Computed values

When MoCl5 on the (101) surface of α-cristobalite SiO2 carrying 4.9 F atoms per nm² (intact molecule, surface coverage 0.61 nm^-2) is calculated with r²SCAN+rVV10, the deformation energy of the surface is 0.02 eV, the deformation energy of the adsorbate is 0.09 eV, the interaction energy between the deformed adsorbate and the deformed surface is -0.62 eV, the non-local dispersion part of the adsorption energy is -0.37 eV, the zero-point vibrational energy difference upon adsorption is 0.02 eV and the highest harmonic wavenumber of the adsorbate is 465 cm^-1. When XeF2 on aminated m-HfO2(001) (3.8 bridging NH2 and 3.8 bridging OH per nm²) (intact molecule, surface coverage 0.95 nm^-2) is calculated with r²SCAN+rVV10 (remark: the surface is metastable, as it has a lower form; at best metastable, as a reacted form is lower in r2SCAN+rVV10), the deformation energy of the surface is 0.14 eV, the deformation energy of the adsorbate is 0.03 eV, the interaction energy between the deformed adsorbate and the deformed surface is -0.80 eV, the non-local dispersion part of the adsorption energy is -0.28 eV, the zero-point vibrational energy difference upon adsorption is 0.01 eV and the highest harmonic wavenumber of the adsorbate is 530 cm^-1. We ran r²SCAN+rVV10 on SF6/Si(111):Cl, with each top-layer Si bonded to a single Cl (intact molecule, surface coverage 0.87 nm^-2) and found that its deformation energy of the surface is 0.00 eV, its deformation energy of the adsorbate is 0.00 eV, its interaction energy between the deformed adsorbate and the deformed surface is -0.19 eV and its non-local dispersion part of the adsorption energy is -0.14 eV. We ran r²SCAN+rVV10 on the CH3F/monoclinic ZrO2(-111) adsorption system, bare surface (intact molecule, surface coverage 0.75 nm^-2) and found that its deformation energy of the surface is 0.07 eV, its deformation energy of the adsorbate is 0.03 eV, its interaction energy between the deformed adsorbate and the deformed surface is -0.85 eV, its non-local dispersion part of the adsorption energy is -0.16 eV, its zero-point vibrational energy difference upon adsorption is 0.05 eV and its highest harmonic wavenumber of the adsorbate is 3163 cm^-1.